Calculations on the (010) facet of orthorhombic trilithium niobate (Li3NbO4) (#31) (11.2 Å thick) with r2SCAN+D3(BJ)-ATM yield an ionization potential of 6.61 eV.
Calculations on the monoclinic GaCdAgTe3(010) surface (#8) (4.4 Å thick) with PBEsol yield an ionization potential of 5.12 eV.